Computed values

With hybrid DFT (HSE06), we obtain for Sc2Te3 (Fddd) (+1.5% biaxial strain in the (100) plane, other dimensions held) a calculated minimum vertical band gap of 0.804 eV, an E(ε) − E(0) of 3.886 meV atom⁻¹ and an average in-plane stress (tensile positive) of 1.317 GPa.

Calculations on PtTa2Te6 (C2/m) (on the lattice of PtV2Te6) with rev-vdW-DF2 yield an electronic density of states near the Fermi level (within about 0.2 eV) of 0.522 states/eV per atom.

With DFT-PBEsol, we obtain for MoNb (No. 65) a cell volume per atom of 16.3 Å3/atom.

Calculations on C$_{12}$H$_{11}$Cl$_{3}$CoN$_{6}$ (No. 2) (external pressure of 3 GPa) with SCAN0 yield a calculated bandgap energy of 4.61 eV.

With Stillinger-Weber (force field), we obtain for ordered HgSe$_{0.75}$Te$_{0.25}$ (No. 160) (-1% equibiaxial strain in (0001)) a cell volume per atom of 29.1 Å3/atom.

Calculations on AgPd$_{2}$Zn (No. 225) (cell parameters taken from MgPd$_{2}$Ag) with rSCAN yield an electronic density of states near the Fermi level (within about 0.2 eV) of 0.209 states/eV per atom and a Fermi velocity averaged over the Fermi surface of 8.945 10⁵ m/s.

Calculations on Al$_{2}$Pd (No. 225) (external pressure of 8 GPa) with MS-B86bl yield an electronic density of states near the Fermi level (within about 0.2 eV) of 0.365 states/eV per atom and a Fermi velocity averaged over the Fermi surface of 10.95 10⁵ m/s.

With DFT (r2SCAN), we obtain for ordered Ta$_{0.5}$Nb$_{0.5}$N (No. 51) a lattice parameter along the a axis of 5.601 Å, a unit cell dimension b of 2.959 Å, a unit cell dimension c of 5.127 Å, a ρ of 11.80 g/cc and a mean nearest-neighbour (NN) spacing of 2.206 Å.

With DFT (r2SCAN), we obtain for Be2HgZnS4 (Cm) a harmonic mean of the directional hole effective masses of 0.541 mₑ.

Calculations on Mg2In2S3Te2 (P-3m1) with DFT (LDA) (remark: doubtful: it includes the strain energy of another functional's geometry) yield a formation enthalpy of -0.85 eV/atom.

Calculations on BiNaKFr (No. 164) (cell parameters taken from FrKNaSb) with DFT-PBEsol yield a Voigt–Reuss–Hill shear modulus of 7.92 GPa, a VRH-averaged elastic modulus E of 19.95 GPa, a C11 of 29.36 GPa, a C12 of 10.71 GPa, a C13 of 9.08 GPa and a C33 of 15.13 GPa.

With TASK, we obtain for C$_{8}$H$_{6}$O$_{4}$ (No. 2) (external pressure of 4 GPa) a calculated bandgap energy of 3.01 eV.